Simulation summary

r2SCANh predicts that rhombohedral BiNa<sub>2</sub>CsBr<sub>6</sub> in R3 has a calculated bandgap energy of 4.51 eV.
PBEsol predicts that trigonal BeMgSbH in P3m1 has a frequency of the lowest Γ-point optical mode (negative values denote imaginary frequencies) of 106.1 cm-1.
PBEsol0 predicts that triclinic Au<sub>4</sub>Mg<sub>2</sub>SeS<sub>7</sub> in P1 has a calculated bandgap energy of 2.05 eV.
r2SCAN predicts that orthorhombic Li<sub>5</sub>NBr<sub>2</sub> in Immm (shear strain of +2.25% between the [010] and [100] directions) (remark: without LO-TO splitting) has a highest phonon wavenumber at q = 0 (without LO–TO splitting) of 654 cm-1.